Calculated properties

Task: estimate the harmonic transition-state theory on r2SCAN+rVV10//rev-vdW-DF2 result for the reaction Rh(C2H4)2(Cp)* → Rh(cyclo[CCHCHCHCH])(C2H4)2* + H* on Rh(111) precovered with 7.6 CO per nm² (1.57 nm² of surface per periodic cell) (remark: the same calculation in rev-vdW-DF2 missed its lab check on clean surfaces' barriers; any barrier to entering the layer is left out; the slab's lower magnetic state isn't used; may be too fast, as any rise to the separated fragments isn't counted).
Answer: log10 of the reactive sticking probability at 300 °C, assuming no blocking by the layer 0.0

Q: What does harmonic transition-state theory on r2SCAN+rVV10//rev-vdW-DF2 give for the reaction SiH3N(CH3)2* → N(CH3)2* + SiH3* on Si-terminated tetragonal MoSi2(112) precovered with 8.1 Cl per nm² (1.24 nm² cell) (remark: the same calculation in rev-vdW-DF2 missed its lab check on clean surfaces' barriers; the layer has a lower arrangement that the search missed; the surface itself rearranges; the layer rearranges into a higher form than its reference, and a lower one may exist; may include a further rebuilding of the surface; may be too fast, as any rise to the separated fragments isn't counted)?
A: The log10 of the reactive sticking probability at 300 °C, assuming no blocking by the layer is -32.5.

Q: What does harmonic transition-state theory on optB88-vdW//rev-vdW-DF2 give for the reaction N2H4* → 2 NH2* on Ru(0001) precovered with 2.9 tmm per nm² (1.02 nm² cell, tmm: trimethylenemethane) (remark: the same calculation in rev-vdW-DF2 missed its lab check on clean surfaces' barriers; any barrier to entering the layer is left out)?
A: The log10 of the reactive sticking probability at 300 °C, assuming no blocking by the layer is -2.6.

Task: estimate the harmonic transition-state theory on rev-vdW-DF2 result for AlI₃* dissociation to AlI₂* and I* on the Al/Ir-terminated IrAl(110) surface at a preadsorbed Al coverage of 3.9 nm⁻² (1.02 nm² of surface per periodic cell) (remark: this method missed its lab check on clean surfaces' barriers; may be too fast, as any rise to the separated fragments isn't counted).
Answer: reactive sticking coefficient at 300 °C (log10) 0.0

Task: estimate the harmonic transition-state theory on r2SCAN+rVV10//rev-vdW-DF2 result for MoO₂F₂* → MoO₂F* + F* on Mo(110) precovered with 10.7 F/nm² (1.12 nm² of surface per periodic cell) (remark: the same calculation in rev-vdW-DF2 missed its lab check on clean surfaces' barriers; the layer has a lower arrangement that the search missed; the saddle has no imaginary mode on a rigid slab; the layer rearranges into a higher form than its reference, and a lower one may exist; an earlier saddle may be higher; may be too fast, as any rise to the separated fragments isn't counted).
Answer: log10 of the reactive sticking probability at 300 °C, assuming no blocking by the layer 0.0

Task: estimate the harmonic transition-state theory on r2SCAN+rVV10//rev-vdW-DF2 result for the reaction Ni(CH2CHCH2)(Cp)* → Ni(Cp)* + CH2CHCH2* on Ni/Si-terminated NiSi(111) precovered with 7.8 Ni per nm² (1.16 nm² of surface per periodic cell) (remark: the same calculation in rev-vdW-DF2 missed its lab check on clean surfaces' barriers; the barrier may be far too high, as the top wasn't joined to the reactant; a lower path, on which other bonds change too, may exist; no saddle, as the path falls straight to the products; may be too fast, as any rise to the separated fragments isn't counted).
Answer: reactive sticking coefficient at 300 °C (log10) 0.0

Q: What does harmonic transition-state theory on RPBE//rev-vdW-DF2 give for the reaction TiCpCl3* → Ti(cyclo[CCHCHCHCH])Cl3* + H* on Si-terminated C54-TiSi2(111) precovered with 3.3 (Cp) per nm² (1.82 nm² of surface per periodic cell) (remark: a lower path may have been missed; may be too fast, as any rise to the separated fragments isn't counted)?
A: The log10 of the reactive sticking probability at 300 °C, assuming no blocking by the layer is -34.2.

Q: What does harmonic transition-state theory on rev-vdW-DF2 give for the reaction Ir(MeCp)(cod)* → Ir(cyclo[CCH2CH2CHCHCH2CH2CH])(MeCp)* + H* on Ir(111) precovered with 5.6 CO per nm² (1.61 nm² cell, cod: 1,5-cyclooctadiene) (remark: this method missed its lab check on clean surfaces' barriers; any barrier to entering the layer is left out; may be too fast, as any rise to the separated fragments isn't counted)?
A: The log10 of the reactive sticking probability at 300 °C, assuming no blocking by the layer is -0.4.

Q: What does harmonic transition-state theory on RPBE//rev-vdW-DF2 give for the reaction AlH3(N(CH3)3)* → AlH3* + N(CH3)3* on Al/Rh-terminated RhAl(110) precovered with 15.8 Rh per nm² (1.01 nm² of surface per periodic cell) (remark: only an estimate, as no saddle converged; may be too fast, as any rise to the separated fragments isn't counted)?
A: The reactive sticking coefficient at 300 °C (log10) is 0.0.

Q: What does harmonic transition-state theory on RPBE//rev-vdW-DF2 give for the reaction AlI3* → AlI2* + I* on Al/Ni-terminated NiAl(110) precovered with 7.5 Cl per nm² (0.94 nm² cell) (remark: the saddle has no imaginary mode on a rigid slab; any barrier to entering the layer is left out; may be too fast, as any rise to the separated fragments isn't counted)?
A: The log10 of the reactive sticking probability at 300 °C, assuming no blocking by the layer is -10.8.

Q: What does harmonic transition-state theory on rev-vdW-DF2 give for Si₂Cl₆ decomposition (Si₂Cl₆* → 2 SiCl₃*) on Si-terminated Mo₃Si(110) predosed with 3.0 CO per nm² (1.35 nm² of surface per periodic cell) (remark: this method missed its lab check on clean surfaces' barriers; any barrier to entering the layer is left out; DFT didn't follow the whole path; may be too fast, as any rise to the separated fragments isn't counted)?
A: The log10 of the reactive sticking probability at 300 °C, assuming no blocking by the layer is -3.6.

Q: What does harmonic transition-state theory on RPBE//rev-vdW-DF2 give for Si₂Cl₆ decomposition (Si₂Cl₆* → 2 SiCl₃*) on Si-terminated NbSi₂(10-12) predosed with 6.5 CH₃ per nm² (1.53 nm² of surface per periodic cell) (remark: the surface itself rearranges; the layer rearranges into a higher form than its reference, and a lower one may exist; may include a further rebuilding of the surface; any barrier to entering the layer is left out; may be too fast, as any rise to the separated fragments isn't counted; further bonds break past the saddle)?
A: The log10 of the reactive sticking probability at 300 °C, assuming no blocking by the layer is -38.3.